[HSE] interstitial nitrogen near the interface of SiO₂ on Si₃N₄, 5.6 Å into the amorphous SiO2 from interface 1, bonded to 1 O + 1 Si at charge 0, bonded to 1 O + 2 Si at charge -1, Fermi level at the VBM of amorphous Si3N4, against N2 molecules (remark: one site in one model; not checked against measurements): formation energy for a defect charge of 0 = 3.94 eV, formation energy for a defect charge of -1 = 6.56 eV
[r²SCAN] substitutional C on an O site near the amorphous Al₂O₃/amorphous In₃GaZn₂O₈ interface, z = 5.3 Å into amorphous In₃GaZn₂O₈, with z = 0 at interface 1 (remark: one site in one model; one charge is only metastable; includes a wider rearrangement of the stack; an unsure charge correction; the same calculation in HSE06 missed its lab check): trap energy ET − EV for the +6/+5 transition, with respect to the a-In₃GaZn₂O₈ valence band = 3.94 eV
[HISS] alpha-quartz SiO₂ (P3₂21), interstitial H atom next to a S atom occupying an O lattice site (Hᵢ–S_O), total magnetic moment 1 μB for q = 0 and 0 μB for q = -1, metastable configuration at q = 0 (remark: one charge is never the lowest (negative U); such values missed their lab check): vertical PL energy, conduction band electron captured by the defect at q = 0 = 2.78 eV, E_abs for electron photoemission to the conduction band from q = -1 (vertical) = 5.59 eV, Eem^vert (h⁺ capture, initial q = -1) = 3.38 eV, vertical optical ionization energy, hole to the valence band, initial charge state 0 = 6.19 eV
[r2SCAN+rVV10] unpassivated Al(111) surface, reaction OMe* → O* + CH3* (ligand's decomposition on a metal; following MeOH → OMe* + H), A = 1.10 nm² per surface cell (remark: not checked against measurements): ΔrE = -1.76 eV
[DD-PBE0 + transition-state theory with r2SCAN prefactors] interstitial hydrogen in amorphous indium tungsten oxide (In:W = 14:1), simulation cell of 156 atoms, sample ID 3 (remark: a learned potential made the glass; the activation energy is too high, to judge by measurements on In-Ga-Zn oxides): diffusion activation energy of the defect (charge state +1, 100–400 °C) = 1.26 eV, log D0 (base 10, D0 in cm²/s) from the Arrhenius relation D = D0 exp(-Ea/kT), q = +1, 100 to 400 °C = -2.0
[HSE] ordered Mg₀.₅Zn₀.₅Se (P-4m2), Ru atom occupying a Mg lattice site (Ru_Mg), atomically ordered alloy: E_ZPL (hole capture, initial charge -1) = 2.27 eV, Franck-Condon shift dFC for capture of a hole by a center of charge -1 = 0.23 eV, mean phonon energy of the q → q + 1 hole-capture transition with q = -1 = 29 meV, Huang–Rhys factor (lower bound) for hole capture in the -1 charge state = 7.7, classical barrier height Eb for nonradiative h⁺ capture at q = -1 = 4.67 eV, photoluminescence peak energy for radiative recombination of a valence-band hole with the defect in charge state -1 = 2.05 eV
[rev-vdW-DF2] C-covered (7.9 atoms/nm²), Al/Rh-terminated RhAl(110) surface with one F adatom added, in-plane cell area 1.01 nm² (remark: the surface itself rearranges; the layer rearranges into a higher form than its reference, and a lower one may exist; an adsorbed state may be short-lived; the layer has a lower arrangement that the search missed; may include a further rebuilding of the surface; the layer is metastable): net Bader charge of the adsorbate = -0.87 e, Δφ on adsorption = 0.48 eV, top harmonic vibrational frequency of the adsorbed species = 621 cm^-1
[r2SCAN+rVV10] bare Ge(100) with asymmetric dimers in a p(2×2) arrangement, reaction Ti(NMe2)4 → Ti(NMe2)3* + NMe2* (dissociative adsorption), A = 1.28 nm² per surface cell: product-state bond length of the newly formed Ti–Ge bond = 2.66 Å, product-state bond length of the newly formed N–Ge bond = 1.88 Å
[HSE] fluorite CaF₂, interstitial Pt atom (Ptᵢ): distance between Pt and its nearest neighbor F in the +2 charge state = 2.01 Å, distance between Pt and its nearest neighbor F in the +1 charge state = 2.24 Å, distance between Pt and its nearest neighbor F in the 0 charge state = 1.98 Å, distance between Pt and its nearest neighbor Ca in the -2 charge state = 2.51 Å
[GGA-PBEsol] TiO₂ (P4₂/mnm), rutile-type structure, uniaxial tension along [100], other stresses relaxed (remark: past the first instability in r2SCAN): σ_true (tension, ε = 2.5%) = 3.60 GPa, σ_true (tension, ε = 5%) = 7.60 GPa, σ_true (tension, ε = 7.5%) = 11.9 GPa, σ_true (tension, ε = 10%) = 16.0 GPa, σ_true (tension, ε = 12.5%) = 20.0 GPa, σ_true (tension, ε = 15%) = 23.4 GPa
[r2SCAN+rVV10] polar orthorhombic (Pca21) HfO2 with Ba on 3.12% of the cation sites and W on 3.12% of the cation sites, stress-free, one quasi-random Hf30BaWO64 cell, uniform polarization reversal with oxygen crossing the cation planes, through Pbcm: average anion displacement relative to the cations = 0.696 Å, Z* of an anion averaged over its travel = -2.05 e
[HISS + one-dimensional multiphonon theory with HSE06 coupling] monoclinic ZrO2 (P21/c), C on O's site, on the O site with 3 Zr neighbours at a mean 2.09 Å, net spin 2 μB at charge +2 and 1 μB at charge +1, in a metastable form at charge +1 (remark: one charge is never the lowest (negative U); the spin is unsure; from an extrapolated curve; other routes probably dominate; such values missed their lab check badly, and real capture can be far faster): direct multiphonon-emission cross section for conduction-band electron capture at 300 K, q = +2 = 1.4e-18 cm²
[RPBE on r2SCAN geometries] WSi₂ (I4/mmm), vacancy-mediated migration of Pd, occupying the W lattice site, associated with a missing W atom (remark: not checked against measurements; an upper bound; activation energies built on it missed their lab check): in-plane migration barrier, (001) plane = 6.36 eV, Em (3D), upper bound = 7.28 eV, energy of the highest solute–vacancy exchange transition state above the lowest-energy solute–vacancy pair = 2.86 eV
[PBEsol on HSE06 geometries] 2H-AlN, Co atom occupying an Al lattice site (Co_Al), charge +1, spin 5/2, about C3v symmetry, nucleus: N with 1 Co at 1.90 Å and 3 Al at 1.92 Å, 1.9 Å from the atom with the most spin, mean of 4 alike: isotropic part of the nitrogen-14 hyperfine tensor = 4.59 MHz, ¹⁴N anisotropic hyperfine constant b (A∥ = a + 2b) = 1.25 MHz, ¹⁴N nuclear quadrupole coupling constant = 0.63 MHz, net spin within the atom's Voronoi cell = 0.374 electrons
[r2SCAN on HSE06 geometries] diamond cubic Si (Fd-3m), substitutional Te dopant next to a substitutional In dopant (Te_Si–In_Si), charge 0, spin 1/2, about C3v symmetry, nucleus: Te with 3 Si at 2.60 to 2.61 Å and 1 In at 2.85 Å, part of the defect, 2.6 Å from the atom with the most spin (remark: the cell is far too small for this state; the isotropic part lacks core polarization; in a test radical the isotropic part was over 25% off the all-electron value): Fermi contact hyperfine coupling of ¹²⁵Te = -2188 MHz, anisotropic ¹²⁵Te hyperfine constant b (A∥ = a + 2b) = -34.6 MHz
[transition-state theory on r2SCAN+rVV10] hydroxylated monoclinic HfO₂(-111), with 2.3 terminal OH and 2.3 bridging OH per nm², reaction O-H* + Si3H8 → O-SiH2(SiH3)* + SiH4 (first ligand exchange), in-plane supercell area of 1.31 nm² (remark: this method missed its lab check on barriers): log10 of the barrier-crossing rate in s⁻¹ per vacant site from the gas phase at 100 °C and 1 Torr = -1.0, log10 of the barrier-crossing rate in s⁻¹ per vacant site from the gas phase at 200 °C and 1 Torr = -0.9, log10 of the barrier-crossing rate in s⁻¹ per vacant site from the gas phase at 300 °C and 1 Torr = -0.7, log10 of the barrier-crossing rate in s⁻¹ per vacant site from the gas phase at 400 °C and 1 Torr = -0.6, common logarithm of the rate coefficient in s⁻¹ for reaction from the adsorbed state at T = 100 °C = 1.0, common logarithm of the rate coefficient in s⁻¹ for reaction from the adsorbed state at T = 200 °C = 3.4